Computed values

LAK on r2SCAN geometries run on amorphous InGaO_x (In/Ga = 1/2), Ga atom (neighbours O at 1.84, 1.93, 1.93 and 1.95 Å; nearest metal Ga at 3.03 Å; 1.9 Å from the defect) at an O vacancy (charge +1; the missing O was bonded to 1 In and 2 Ga; nearest metals In at 1.9 Å, Ga at 1.9 Å, Ga at 2.3 Å, Ga at 3.1 Å and Ga at 3.7 Å) (remark: not checked against measurements; a learned potential made the glass; the isotropic part lacks core polarization; this form is never the stable one in HSE06) finished: ⁶⁹Ga Fermi-contact hyperfine constant = 886 MHz, principal ⁶⁹Ga hyperfine coupling constant of smallest magnitude = 848 MHz, intermediate-magnitude ⁶⁹Ga A-tensor principal component = 849 MHz, gallium-69 principal hyperfine parameter A of largest magnitude = 962 MHz